DFT results

quartz-type GeO2, complex of a vacant O site and an Al dopant on a Ge site, lowest-energy structure taken separately for each charge by HSE06 (remark: not checked against measurements) -> (1+/0) defect level above the top of the valence band 3.35 eV, dε(+1/0)/dP, referenced to the VBM 99 meV/GPa, rate of change with pressure of EC − ET for the (+1/0) level -43 meV/GPa
TiAl3 in No. 139, Mo diffusion by exchange with a vacancy, from substitutional Mo on the Al sublattice plus an Al vacancy, the most stable pair having Mo on an Ti site by optB86b-vdW on r2SCAN geometries (remark: the same calculation in r2SCAN missed its lab check; a lower, disordered structure isn't counted; an upper bound) -> activation energy of diffusion at a fixed vacancy concentration 0.82 eV
reaction Ru(chd)(CO)3* + O* → Ru(chd)(CO)2* + CO2* on Ru(10-15) precovered with 5.9 O per nm², 1.69 nm² cell, chd: 1,3-cyclohexadiene by rev-vdW-DF2 (remark: this method missed its lab check on clean surfaces' barriers; the barrier may be far too high, as the path may not begin at the reactant's lowest pose; the layer rearranges into a higher form than its reference, and a lower one may exist; the search may have missed a lower arrangement of the layer; the clean surface was searched harder than the layer; it binds differently on the clean surface; the clean surface's cell may differ in width; the clean surface's value is doubtful) -> change in apparent activation energy relative to the clean surface, both measured from the gas phase 2.79 eV
amorphous oxide of In and Ga in the atomic ratio 1:2, O atom (bonded to 2 In and 1 Ga; 2.88 Å from the defect) at an O vacancy holding one H (charge +1; as H on metal; the missing O was bonded to 2 In and 2 Ga; nearest metals Ga at 1.9 Å, In at 2.1 Å, In at 2.3 Å, Ga at 2.5 Å and Ga at 3.7 Å) by r2SCAN (remark: not checked against measurements; a learned potential made the glass; the structure isn't a minimum in HSE06; without the cell's charged background, about 0.2 eV higher per unit of positive charge; with the core hole its sign may differ) -> initial-state O 1s binding energy relative to the average for oxygen in the defect-free film 0.47 eV, O 1s binding energy shift in the initial-state approximation, relative to the same atom without the defect 0.12 eV